Simulation summary

La₂ZnO₂ in I4/mmm, #139
functional: PBEsol
formation energy from the elements: -2.32 eV per atom

Lu6As2PSb3 in C2/m
functional: optB88-vdW
volume per atom: 25.1 Å3/atom

Fr₂CdTe₂ in Ibam, #72, fixed Fr₂ZnTe₂ cell
functional: r²SCAN
average nearest-neighbour interatomic distance: 3.250 Å
Cd-site bond length averaged over the 4 nearest neighbours: 2.857 Å

Co₂Pt₂IrAl in P4mm, #99
functional: LDA
net magnetization: 0.58 μB/atom

tetragonal scheelite BiVO₄ in I4₁/a, #88, +1% axial strain in the [001] direction
functional: evGW0@r2SCAN
computed minimum direct band gap: 3.861 eV

MoSnS₃Se in C2/m, #12
functional: PBEsol
average DOS within approximately ±0.4 eV of the Fermi level: 0.505 states/eV per atom

YSi₂TaO₈ in I4̄, #82
functional: r2SCAN+rVV10
remark: doubtful
electron effective mass m*: 5.45 m_e

SrTaO₃ in P4/mbm, #127
functional: N12
single-crystal elastic constant C33: 412.3 GPa
single-crystal elastic constant C44: 61.88 GPa
Hill-averaged Poisson ratio: 0.298
longitudinal sound velocity vl (polycrystalline): 6.072 km/s
speed of sound (shear waves, polycrystal): 3.256 km/s
θD from elastic constants: 462.7 K